Crystal	Space group	System	Method	Remark	Result
bare Ir(111)	-	reaction HfCl4 → HfCl3* + Cl*, 1.02 nm² cell	rev-vdW-DF2//r²SCAN+rVV10	r2SCAN+rVV10 missed its lab check on barriers	E_a from the adsorbed state 0.43 eV; apparent activation energy relative to the separated reactants -1.31 eV
amorphous Al2O3 surface with an OH density of 7.2 nm⁻²	-	Mo(CO)6 adsorbed on a full inhibitor layer of 1-octanethiol (bound by OctSH + OH* → C8H17S* + H2O; 4.5 per nm²), A = 1.11 nm² per cell	r²SCAN+rVV10	not checked against measurements; one patch of a glass that a learned potential made; the slab has a lower form	energy of molecular adsorption, with negative values meaning bound -0.45 eV
180° (010) wall between ferroelectric domains of Pca21 orthorhombic ZrO2	-	+2% biaxial strain ⊥ polar axis, tetragonal motif kept, polar layers shifted half a cell	HSE06 on r²SCAN+rVV10 geometries	not checked against measurements	DW energy 174 mJ/m²; barrier for rigid one-step wall motion, O staying in its cation tetrahedron 5.0 mJ/m²
electron-induced dipolar dissociation of gaseous CH2BrI into H⁻ and CHBrI⁺	-	-	ωB97M-V//ωB97X-D3(BJ)	not checked against measurements	0 K thermochemical limit for the reaction 11.28 eV
Rh(CH3)(PF3)2 + H → Rh(PF3)2 + CH4 reaction with all species adsorbed on Rh(111)	-	-	rev-vdW-DF2	this method puts whole depositions too far uphill	ΔE_r (each adsorbed species calculated separately) -0.02 eV
rutile TiO2 with 2 Ti replaced by Sc and 1 oxygen vacancy in a supercell of 8 formula units	-	lowest-energy configuration found, (001) film under +2% biaxial strain, space group Imm2	PBEsol	not checked against measurements	lowest non-acoustic phonon frequency at the gamma point (23-atom cell, LO-TO splitting omitted) 84 cm-1; highest optic-mode wavenumber at the Brillouin-zone centre (cell of 23 atoms, LO–TO splitting omitted) 805 cm-1
neutral complex [WO(HO2)(H2O2)(O2)(OH)] in water	-	roughly pentagonal bipyramidal, singlet, ligand bound by 3 O and 2 OH, protonated at O and coordinated O ×2; ligand, in any protonation state: peroxide	B3LYP-D4/C-PCM with no outer waters	-	distance from the tungsten center to the ligand's closest coordinating oxygen 1.932 Å; longest bond length from W to the ligand's O 1.987 Å; shortest bond length from W to the ligand's OH 2.174 Å; longest bond length from W to the ligand's OH 2.557 Å; r(W-oxo) 1.705 Å; bond distance between tungsten and the hydroxyl oxygen 1.915 Å
OCH3-functionalized α-cristobalite SiO2(101) (4.9 groups nm⁻²)	-	reaction OMe* + aniline → NHPh* + MeOH, 1.63 nm² periodic slab, gas held at 10 Pa	transition-state theory on optB88-vdW//r²SCAN+rVV10	r2SCAN+rVV10 missed its lab check on sticking probabilities	log10(r_net / s⁻¹) per site at 150 °C, competing reactions neglected -16.8; log10(r_net / s⁻¹) per site at 250 °C, competing reactions neglected -14.0; log10(r_net / s⁻¹) per site at 350 °C, competing reactions neglected -12.1; log10(r_net / s⁻¹) per site at 450 °C, competing reactions neglected -10.7
wurtzite aluminium nitride	P63mc	Co interstitial defect (Co_i)	DD-RSH-CAM	a lower state may be missing; this method missed its lab check on levels	300 K emission peak width (FWHM) for capture of a CBM electron by the +2 charge state 0.65 eV
HF adsorbed on bare zinc-blende ZnS(110)	-	undissociated, 0.82 molecules/nm²	ωB97M-V//r²SCAN+rVV10	the same calculation in r2SCAN+rVV10 missed its lab check	adsorbate binding energy E_b (more negative = stronger binding) -0.58 eV
TiN(001)/a-Al2O3/TiN(001) stack with 5.2 extra O atoms per nm²	-	N atom (bonded to 5 Ti at 2.04 to 2.16 Å; 4.0 Å from the defect's centre; in the electrode's outer plane) at Y on Al's site (3.6 Å into the amorphous Al2O3 from the electrode's outer plane) in a stack	PBEsol ΔSCF on r²SCAN geometries	atoms' shifts narrowly missed their lab check; one small model of the interface; the stack has a lower, rebuilt form; includes a wider rearrangement of the stack; atoms move off their sites	defect-induced shift in the N 1s binding energy of the same atom -0.13 eV; initial-state part of the defect-induced N 1s BE shift (same atom, with vs. without the defect) -0.11 eV; final-state term of ΔE_B(N 1s) relative to the same atom in the defect-free model -0.02 eV
amorphous In-Ga oxide (In:Ga = 1:5)	-	O atom (bonded to 1 In and 2 Ga; 3.10 Å from the defect) at an O vacancy holding one H (charge +1; as H on metal; the missing O was bonded to 3 Ga; nearest metals Ga at 1.8 Å, Ga at 2.2 Å, Ga at 2.3 Å, Ga at 2.8 Å and Ga at 3.4 Å)	r2SCAN	such values missed their lab check; a learned potential made the glass	¹⁷O quadrupolar coupling constant C_Q 5.32 MHz; EFG asymmetry parameter η 0.28
V_O near the interface of HfO2/SiO2 on Si0.75Ge0.25(001) pseudomorphically strained to Si	-	0.3 Å into the Si0.75Ge0.25 from interface 1, the upper (001) face of Si0.75Ge0.25 against SiO2, total charge 0, reaction: Si-Si + H2O → Si-OH + H-Si	r²SCAN+rVV10	one path at one site in one model; not checked against measurements	energy of the initial state with respect to the neutral site plus free H2O -1.84 eV; transition-state energy relative to the isolated neutral site and gas-phase H2O 1.37 eV; final-state energy relative to the isolated neutral site and gas-phase H2O -0.28 eV
ZB gallium monoarsenide	-	Ta dopant on a Ga site (TaGa)	DD-RSH-CAM	-	ZPL of the conduction-band-to-defect transition (initial charge state +1) 1.01 eV; Franck–Condon shift for electron capture at charge +1 0.12 eV; ⟨ħω⟩ (e⁻ capture, initial q = +1) 26 meV; lower bound on the Huang–Rhys factor S for electron capture in charge state +1 4.4; classical CC-diagram barrier to nonradiative electron trapping by a defect of charge +1 1.72 eV; emission peak energy for radiative electron capture in charge state +1 0.89 eV
Ti/C co-substituted wurtzite Al0.67Sc0.33N (8.33% of cation sites Ti, 8.33% of anion sites C)	-	fully relaxed Al28Sc16Ti4C4N44 supercell, one special quasi-random structure	r2SCAN	the same calculation in r2SCAN+rVV10 missed its lab check	kt² 23.1 %
CH3CH2CH2CH3(ads) on TiSi(210) (Si-term., b < c < a)	-	-	rev-vdW-DF2	this method missed its lab check	adsorption energy ΔE_ads (exothermic negative) -0.49 eV; E_form using CH4 gas and H2 gas as references 1.46 eV
hydroxylated bixbyite In2O3(111), with 3.4 bridging OH per nm²	-	C atom (in C2H5S; bonded to 3 H and C) of reacted EtSH (split into C2H5S (on In) and H (on O)), coverage 0.56 per nm²	PBEsol ΔSCF on r²SCAN+rVV10 geometries	its lab check passed, but had no case like this; other products may be lower	C 1s core ionization energy (relative to the vacuum level of the surface with no adsorbate, calibrated using one experimental peak) 289.36 eV
zinc-blende aluminium antimonide	-	Na interstitial defect (Na_i)	r²SCAN+rVV10 with HSE06 band edges + a hydrogenic model with r²SCAN's band mass	a lower state may be missing; spin-orbit coupling matters here, and is left out	trap level E_t − E_v (1+/0) 1.72 eV; trap depth E_c − E_t (1+/0) 0.03 eV
an isolated pair of neutral F and Mo atoms	-	lowest electronic state found, classical scattering by the repulsive part of the potential, F striking Mo at rest, by laboratory energy	scalar-relativistic r²SCAN	not checked against measurements	nuclear stopping cross section per target atom at a projectile energy of 120 eV 88.9 eV Å²; nuclear stopping cross section per target atom at a projectile energy of 359 eV 162 eV Å²; nuclear stopping cross section per target atom at a projectile energy of 1198 eV 281 eV Å²; nuclear stopping cross section per target atom at a projectile energy of 3594 eV 385 eV Å²
amorphous In-Ga-Zn oxide (In:Ga:Zn = 2:1:1)	-	In atom (bonded to 5 O; 2.53 Å from the defect) at an O vacancy holding one H (charge -1; as H on metal; the missing O was bonded to 2 In and 2 Zn; nearest metals Zn at 1.5 Å, In at 2.1 Å, In at 2.2 Å, Zn at 2.4 Å and In at 3.4 Å)	HSE06 on r²SCAN geometries	such values missed their lab check, which had only other elements; a learned potential made the glass; it may ionize in a larger cell; metals trap two of the electrons, and in HSE06 such forms are almost never as stable as charge +1	C_Q(¹¹⁵In) -210 MHz
4H-SiC:As (P63mc, 0.781% of Si sites, [As] = 3.8×10²⁰ cm⁻³)	-	periodic array of neutral dopants, site beside 4 C (quasi-cubic), at the undoped r2SCAN lattice, site symmetry 3m	r2SCAN	the same calculation in HSE06 missed its lab check; another form is close in energy, and other methods may prefer it	relative SOC correction to m_opt for the undoped host with rigid bands at the same electron concentration n 0.0 %
reaction tmeda* → CH3N(CH2)CH2CH2N(CH3)CH3* + H* on Al/Co-terminated CoAl(110)	-	tmeda: tetramethylethylenediamine	harmonic transition-state theory on RPBE//rev-vdW-DF2	the reactant is unbound in this method, so this means little	log10 of the forward rate constant in s⁻¹ at 200 °C 5.7; log10 of the forward rate constant in s⁻¹ at 300 °C 6.9; log10 of the forward rate constant in s⁻¹ at 400 °C 7.8
amorphous InGaZnO4	-	Ga atom (bonded to 5 O; 2.88 Å from the defect) at interstitial H (charge -1; as H on metal; nearest metals Ga at 1.8 Å, In at 2.0 Å, Ga at 2.9 Å, In at 2.9 Å and In at 3.0 Å)	r2SCAN	not checked against measurements; a learned potential made the glass; usually not the lowest form at this charge; without the cell's charged background, about 0.2 eV higher per unit of positive charge; with the core hole its sign may differ	initial-state Ga 1s binding energy relative to the average for gallium in the defect-free film -0.10 eV; initial-state Ga 1s core-level binding energy shift relative to the same atom in the defect-free structure -0.30 eV
Mo3Si	Pm-3n	0.2 at.% excess Si	r²SCAN + transition-state theory with r²SCAN vibrations	this method missed its lab check on diffusion in compounds; a lower path may exist	diffusion activation energy Q at 300 °C for net transport of entire formula units (not tracer diffusion) 3.03 eV; common logarithm of the net-transport formula-unit diffusivity (not a tracer diffusivity) in cm²/s at 100 °C -45.3; common logarithm of the net-transport formula-unit diffusivity (not a tracer diffusivity) in cm²/s at 300 °C -31.0; common logarithm of the net-transport formula-unit diffusivity (not a tracer diffusivity) in cm²/s at 400 °C -27.0; pre-exponential term in the Arrhenius fit of the net-transport diffusivity of entire formula units (not a tracer diffusivity) 5e-05 cm²/s; activation volume describing the pressure dependence of the net-transport, non-tracer diffusivity of entire formula units 0.76 atomic volumes